monoclinic vanadium sesquioxide by HSE -> calculated band gap 2.12 eV; vs observed: optical gap = 0.66 eV (monoclinic, low-temperature insulating phase)
Pd8Al2Ge in C2/m by r²SCAN -> nearest neighbours (Pd–Al) 2.43 Å, nearest neighbours (Pd–Ge) 2.49 Å
BiMgAuTe3 in P21/m by r²SCAN+rVV10 -> nearest neighbours (Au–Te) 2.68 Å, nearest neighbours (Mg–Te) 2.83 Å, nearest neighbours (Bi–Te) 3.06 Å
RhPt6Ge in Fmmm by r²SCAN -> interband ε2 (0.5 eV) 128, interband ε2 (0.75 eV) 113, interband ε2 (1 eV) 77, interband ε2 (1.25 eV) 59, interband ε2 (1.5 eV) 47, interband ε2 (2 eV) 25
KMnAsCl6 in P312 by r²SCAN+U+rVV10 shifted to the HSE06 gap -> refractive index at long wavelengths 1.91, electronic permittivity 3.66, refractive index at 589 nm 1.98, birefringence at long wavelengths 0.039, birefringence at 589 nm 0.049, Abbe number 18
Y6IrIn2 in Amm2 by r²SCAN -> resistivity times mean free path along worst axis 56.3 ×10⁻¹⁶ Ω m², spin polarisation of current 3 %
CoSn(BO3)2 in R-3 by HSE -> sizes of the largest moments within atomic spheres (Co) 2.67 μB
Na2Ge3P3 in C2/m by r²SCAN shifted to the HSE06 gap -> refractive index at 589 nm (at 40° from c) 3.23, refractive index at 589 nm (at 43° from a) 3.41, refractive index at 589 nm (along b) 3.45
Pd4CuTe in Cmcm by r²SCAN -> electrons per atom (filled shells, Te 5p) 3.9, band centre from the Fermi level (filled shells, Te 5p) -5.30 eV
Rb2PuO2Br4 in C2/m by r²SCAN+rVV10 -> formation energy -2.05 eV/atom
V2Ru3Ir3 in P-6m2 by r²SCAN -> states at Fermi level with spin-orbit coupling 1.07 per eV per atom, cohesive energy with spin-orbit coupling 6.20 eV/atom
Sc6Ru5Sn in Immm by r²SCAN -> colour CIELAB (L*) 73, colour CIELAB (a*) 2, colour CIELAB (b*) 5, colour CIELAB (C*) 5
Ba2In2O5 in C2/c by r²SCAN -> mean Bader charge (Ba) 1.56 e, mean Bader charge (In) 1.85 e, mean Bader charge (O) -1.37 e
C8H20N2O2Sn in Aea2 by r²SCAN+rVV10 -> electron density of states mass 1.6 m_e, effective density of conduction states at 300 K 4.8e+19 per cm³, distance to the next conduction band 0.22 eV, hole mass 2.2 m_e, hole density of states mass 2.3 m_e, effective density of valence states at 300 K 8.7e+19 per cm³
Zr4AsP2 in Cmcm by r²SCAN -> plasma frequency 2.67 eV, rms Fermi velocity 3.01 ×10⁵ m/s, resistivity times mean free path 23.4 ×10⁻¹⁶ Ω m², lowest plasma frequency 2.26 eV, highest plasma frequency 3.26 eV, resistivity times mean free path along best axis 18.2 ×10⁻¹⁶ Ω m²
SmCuS2 in P21/c by r²SCAN (remark: 4f levels left out) -> gap slope with pressure 2.5 meV/GPa, calculated gap slope with log volume -0.20 eV, calculated least direct gap slope with log volume -0.20 eV, hydrostatic bulk modulus 83.4 GPa
Na2AgAsO4 in Pmn21 by r²SCAN -> field gradient Vzz (As) -1.09 ×10²¹ V/m², field gradient's asymmetry (As) 0.70, quadrupole coupling size (As) 8.21 MHz, highest NQR line (As) 4.43 MHz
C15H14N4O4 in P-1 by r²SCAN+rVV10 -> nearest neighbours (H–N) 1.02 Å, nearest neighbours (C–H) 1.08 Å, nearest neighbours (O–N) 1.23 Å, nearest neighbours (C–N) 1.28 Å, nearest neighbours (C–C) 1.37 Å
CaLa3Au2 in Pmc21 by r²SCAN -> plasma frequency 2.25 eV, rms Fermi velocity 2.32 ×10⁵ m/s, resistivity times mean free path 24.5 ×10⁻¹⁶ Ω m², lowest plasma frequency 1.99 eV, highest plasma frequency 2.47 eV, resistivity times mean free path along best axis 20.5 ×10⁻¹⁶ Ω m²
Zr4ZnGaN2 in P-6m2 by r²SCAN -> mean interband ε2 from 800 to 2500 nm 37
Ti2Ir2Au in P4/mbm by r²SCAN -> unscreened plasma energy of free electrons 4.01 eV, least unscreened plasma energy over polarisations 3.72 eV, lowest plasmon 12.46 eV, sunlight absorbed by an opaque piece 43 %, daylight through a 10 nm film 16 %, width of hyperbolic range 0.00 eV
TiSnSb in Fddd by r²SCAN -> permittivity at 633 nm (ε1) 6.5, permittivity at 633 nm (ε2) 24
Na2RaFeV2O8 in C2/m by r²SCAN+U -> sizes of spin moments (with spin-orbit coupling, Fe) 3.46 μB, net spin moment (with spin-orbit coupling) 4.00 μB per formula unit
Sc2Ru2C3 in C2/m, 99Ru Mössbauer spectrum by r²SCAN -> isomer shift against Ru metal (Ru) -0.07 mm/s, quadrupole coupling (Ru) -0.44 mm/s, field gradient Vzz (Ru) -5.74 ×10²¹ V/m², field gradient's asymmetry (Ru) 0.87